Calculated properties

Task: estimate the HSE result for Ga7As3Sb4 in Cm.
Answer: computed E_gap (HOMO-LUMO) 0.037 eV

Task: estimate the TASK result for a Cd-on-Ti substitution in Ti3Pt in Pm-3n (16.7% Cd).
Answer: near-Fermi-level density of states (DOS, window half-width ≈ 0.4 eV) 0.928 states/eV per atom

Q: What does HSE give for a Tl-on-Hg substitution in ordered Mg0.75Hg0.25Se in P-43m (1 in 4)?
A: The computed widest DOS gap near the Fermi level E_F is 1.201 eV, the computed E_gap (HOMO-LUMO) is 0.167 eV, the total spin magnetic moment of the cell is 1 μB and the maximum site-projected spin moment is 0.206 μB.

Q: What does r²SCAN give for an Al-on-Si substitution in LaPdSi in P6_3/mmc (1 in 8)?
A: The near-Fermi-level density of states (DOS, window half-width ≈ 0.4 eV) is 0.720 states/eV per atom.

Q: What does PBEsol+DMFT give for BaSr2RhO5(010) in Immm (5.9 Å film)?
A: The largest screened d-shell local moment in the paramagnetic phase is 0.715 μB and the maximum short-time (τ = 0) d-shell moment is 1.391 μB.

Q: What does BLYP give for Ni8CuAu in C2/m?
A: The computed bandgap energy is 0.00 eV.

Q: What does AM05 give for cobalt distannide in I4/mcm?
A: The near-Fermi-level density of states (DOS, window half-width ≈ 0.4 eV) is 0.582 states/eV per atom.

Task: estimate the GGA-PBEsol result for lutetium scandate(11-20) in P6_3/mmc (3.5 Å film).
Answer: computed bandgap energy 3.31 eV

Q: What does HSE give for a P-on-S substitution (3-fold site) in marrite (AgPbAsS3) (1 in 12)?
A: The computed widest DOS gap near the Fermi level E_F is 1.287 eV and the computed E_gap (HOMO-LUMO) is 0.000 eV.

Task: estimate the HSE result for Cs2UI6 in P-3m1.
Answer: magnetization M 0.22 μB/atom

Task: estimate the r²SCAN result for a neutral H interstitial defect in GaAl6As6Sb in Cm (42-atom cell).
Answer: largest displacement magnitude among host-lattice atoms 0.539 Å

Task: estimate the GGA-PBEsol result for the (100) surface of RhAg2F8 in C2/m (9.6 Å film).
Answer: near-Fermi-level density of states (DOS, window half-width ≈ 0.2 eV) 0.737 states/eV per atom, spin polarisation near the Fermi level -59.66 % and maximum site-projected spin moment 0.830 μB

Task: estimate the r²SCAN result for a Te-on-Cl substitution (site 2 of 2) in Cs2ZrI3Cl3 in Fmm2 (16.7% Te).
Answer: total spin magnetic moment of the cell 1 μB and maximum site-projected spin moment 0.438 μB

Task: estimate the r²SCAN result for a Cd-on-Al substitution (site 1 of 2) in defect chalcopyrite HgAl2S4 (1 in 10).
Answer: total spin magnetic moment of the cell 1 μB and maximum site-projected spin moment 0.100 μB

Q: What does HSE give for Ru substituting for Mo in MoN in P3m1 (1 in 18) (remark: doubtful: it includes the strain energy of another functional's geometry)?
A: The substitution energy E_sub is 1.21 eV.

Q: What does HISS give for a (001) slab of aragonite (calcium carbonate) (4.0 Å film)?
A: The ionization potential is 7.31 eV.

Q: What does rev-vdW-DF2 give for ordered CoSeBr0.75Cl0.25 in P1 (remark: doubtful: it includes the strain energy of another functional's geometry)?
A: The ΔH_mix relative to CoSeBr (C2/m) and CoSeCl (C2/m) is 1.948 meV/atom.

Q: What does r2SCAN+rVV10 give for LaCrAs2(11-20) in R-3m (8.0 Å film)?
A: The work function φ is 3.74 eV.

Q: What does r²SCAN give for a Cd-on-Sc substitution (site 1 of 4) in ordered Sc2Hf0.5Ti0.5O5 in Cm (1 in 12)?
A: The total spin magnetic moment of the cell is 1 μB and the maximum site-projected spin moment is 0.485 μB.

Task: estimate the MACE-MPA-0 (machine-learned potential) result for V4Fe3CoPt2Ni6 in C2.
Answer: formation energy per atom -0.19 eV per atom

Task: estimate the GGA-PBEsol result for Ti2CrCo in P4/mmm.
Answer: formation energy per atom -0.24 eV per atom

Q: What does r2SCAN+rVV10 give for KNa2VO4(100) in I-42m (8.6 Å film)?
A: The conduction band minimum below the vacuum level is 2.64 eV.

Q: What does GGA-PBEsol give for the (100) surface of Ba2MgAs2 in Cmc21 (9.1 Å film)?
A: The specific surface energy is 0.81 J/m².

Q: What does HSE give for a neutral N vacancy (next to 3 Ge and 1 Si) in ZrGe4SiN8 in R3m (28-atom cell) (remark: doubtful)?
A: The computed widest DOS gap near the Fermi level E_F is 0.669 eV and the total spin magnetic moment of the cell is 1 μB.